DFT results

H_i near the a-Al2O3/a-InGa3Zn2O8 interface, site in a-InGa3Zn2O8 at 1.3 Å from interface no. 2, bound to 1 O in the +1 state and to 1 Ga plus 1 In in the -1 state by TASK (remark: one site in one model; one charge is only metastable; the glass itself may hold the carrier; not converged with the cell's size; its depth differs with its charge; the same calculation in HSE06 missed its lab check) -> (+1/-1) charge transition level above the a-InGa3Zn2O8 VBM 2.93 eV